[HSE06 hybrid DFT] W₂Mn₃Au (space group P6₃/mmc, #194): electronic DOS in a window of about ±0.4 eV centered on the Fermi energy = 0.472 states/eV per atom, spin polarisation near the Fermi level = 20.95 %, maximum site-projected spin moment = 3.931 Bohr magnetons
[rVV10] C10H8I2F2N2Pt (space group P-1), at 0.5 GPa (remark: doubtful): hole effective mass (harmonic mean over directions) = 2.213 m0
[r2SCAN meta-GGA] Ti₄Co₂AuIn₄ (space group P2/m, #10): mean distance between the gold site and the 10 closest atoms = 2.946 Å
[r2SCAN meta-GGA] Mg₃ZnHf₄Co₆ (space group Pm, #6): V/N = 15.6 Å3/atom
[HSE06 hybrid DFT] Mg₃Cd₃Se₂Te₄ (space group P3m1, #156): calculated band-gap energy = 1.75 eV
[HSE06 hybrid DFT] La₂ScAlO₆ (space group R3̄, #148): calculated direct band gap = 6.195 eV, median energy of optical transitions = 10.48 eV
[TASK] Hg₃Zn₃S₂Se₄ (space group P3m1, #156): electron band mass = 0.12 m0
[DFT-LDA] carbon ditelluride (space group Cmce, #64) (remark: doubtful: it relaxed to a cell whose proportions differ from the given one's by over 8%): V/N = 26.4 Å3/atom
[DFT (PBEsol)] K₂InBiI₆ (space group R3, #146): E_f = -1.03 eV per atom
[TASK] HgZn₃Se₂Te₂ (space group Pmm2, #25): hole effective mass (harmonic mean over directions) = 0.284 m0
[r2SCAN+D3(BJ)] tellurium(IV) iodide (space group I4₁/amd, #141), biaxially strained by +1.2% in the (001) plane: electron band mass = 1.17 m0
[HSE06+D3(BJ)] LuHBrI (space group P3̄m1, #164): calculated direct band gap = 4.246 eV, hole effective mass (harmonic mean over directions) = 1.091 m0
[DFT-LDA] C₂H₈IN (space group C2/m, #12): calculated band-gap energy = 4.19 eV
[r2SCAN+rVV10] Ti₈NiHg₃ (space group P4/mmm, #123): electronic DOS in a window of about ±0.4 eV centered on the Fermi energy = 0.872 states/eV per atom
[r2SCAN meta-GGA] Co₄Sb₄SeS₃ (space group R3, #146), in the Ir₄Sb₄SeS₃ lattice: electron band mass = 3.02 m0
[r2SCAN meta-GGA] Ti₂VNi₃ (space group R3̄m, #166): V/N = 12.9 Å3/atom